1. Mo4Se7Te (space group Cm, No. 8): DFT-LDA (remark: doubtful: it includes the strain energy of another functional's geometry) ΔE_f -0.61 eV per atom